Computed values

an extra Ga atom in amorphous Ta40W35Si25, relaxed from the largest voids, mean over sites by r2SCAN meta-GGA (remark: this method missed its lab check; a learned potential made the glass; other atoms move most in some hops; some hops don't start from their lowest state; an estimate, as the glass settled further at some sites; the glass settled further at some sites; single hops understate the barrier to diffusion) => insertion energy at the transition state of the easiest hop, with respect to bulk Ga 1.89 eV